InRhF₆ (space group No. 12), 2D sheet, 1L nanosheet; rVV10; EA: 5.99 eV
EuPtGe (space group P213), (001) surface, 9.7 Å film; r2SCAN; magnetic moment per atom: 2.34 μB/atom
(0 1 0) ordered In₀.₂Ga₀.₂Al₀.₆Sb surface (space group No. 44), d_slab = 6.6 Å; HSE06; VBM depth below vacuum: 5.08 eV
CdSnSeTe (space group R3m), neutral Te-on-Se antisite, 28-atom cell; optB88-vdW; density of states within about 0.4 eV of the Fermi energy: 0.168 states/eV per atom
Co2Pd2Ni (space group R3m), (11-20) surface, 7.8 Å film; HSE12s (remark: doubtful: the run may have ended in a false, metastable or unconverged electronic or spin state); WF: 4.42 eV
(1 0 1) Co₂ZnAl₃ surface (space group No. 123), d_slab = 10.9 Å; HSEsol; magnetic moment per atom: 0.32 μB/atom
Mg₃Pb₅S₇Se (space group No. 8), V(S) (q = 0) (site 5 of 7), pure-element reservoirs, 48-atom supercell; HSE06 (remark: doubtful: it includes the strain energy of another functional's geometry); E_f: 3.54 eV
Er₂Zr₂O₇ (space group No. 12); r2SCAN; magnetic moment per atom: 0.55 μB/atom
(101̄1) Y₄Ir₂Pd surface (space group No. 166), d_slab = 8.2 Å; r2SCAN; surface formation energy: 1.41 J m-2
InB4P5 (space group Imm2); HSE06; density of states within about 0.4 eV of the Fermi energy: 0.020 states/eV per atom
Mo₂Ir₃Rh₃ (space group No. 187), Pt(Ir), 1/9 substitution; r2SCAN; lattice constant a: 5.482 angstrom; c-axis lattice parameter: 4.370 angstrom; average of the 12 shortest interatomic distances from the doping site: 2.737 angstrom; relative variation of the volume per atom: 0.307 %
tetragonal scheelite bismuth vanadium tetraoxide (space group No. 88), Cr(V), 1/4 substitution; r2SCAN+rVV10; total magnetization of the cell: 1 Bohr magnetons; maximum local spin moment: 0.816 Bohr magnetons
ordered HfS₀.₂₅Se₁.₇₅ (space group No. 6); HSE06+D3(BJ); computed largest spacing between adjacent energy levels near the Fermi level: 1.163 eV; computed energy gap between occupied and unoccupied states: 1.163 eV
TiNiCuAl (space group F-43m); PBEsol; compression modulus: 165 GPa
rhombohedral BiAlO3 (space group R3c), Cu substituting for Al, 1 in 8; r2SCAN; lattice constant a: 5.390 angstrom; c-axis lattice parameter: 13.35 angstrom; average of the 6 shortest interatomic distances from the doping site: 1.990 angstrom; relative variation of the volume per atom: 0.937 %
Ta3NbO10 (space group Cm), N substituting for O (site 8 of 8), 5% N; PBEsol; computed energy gap between occupied and unoccupied states: 0.842 eV